Simulation summary

We ran r²SCAN with half a core hole on an O atom (neighbours Ga at 2.00 Å (which has 5 O), In at 2.11 Å (4 O), Zn at 2.14 Å (4 O), In at 2.26 Å (5 O); 2.76 Å from the defect) at an O vacancy (charge +2; the missing O was bonded to 2 In, 1 Ga and 1 Zn; nearest metals Ga at 2.0 Å, Zn at 2.0 Å, In at 2.2 Å, In at 2.7 Å and In at 2.8 Å) in amorphous InGaZnO4 of low density (5.53 g/cm³) (1 eV broadening, energy scale calibrated to ZnO's measured peak) (remark: not checked against measurements; a learned potential made the glass) and found that its O K-edge absorption intensity at the top of peak 1 of 4 (as a cross section) is 0.87 Mb, its oxygen K-edge photoabsorption cross section at peak 2 of 4 is 1.05 Mb, its O K-edge XANES peak cross-section (peak 3 of 4) is 0.88 Mb and its oxygen K-edge X-ray absorption cross section at peak 4 of 4 is 0.57 Mb. When an O atom (neighbours Ga at 1.87 Å (which has 5 O), In at 2.10 Å (5 O), In at 2.17 Å (6 O), In at 2.47 Å (6 O)) in amorphous In-Ga oxide (In:Ga = 1:2) (defect-free, quenched sample 5, 1 eV broadening, energy scale calibrated to ZnO's measured peak) is calculated with r²SCAN with half a core hole (remark: not checked against measurements; a learned potential made the glass), the O K-edge absorption intensity at the top of peak 1 of 3 (as a cross section) is 1.11 Mb, the oxygen K-edge photoabsorption cross section at peak 2 of 3 is 0.86 Mb and the O K-edge XANES peak cross-section (peak 3 of 3) is 0.86 Mb.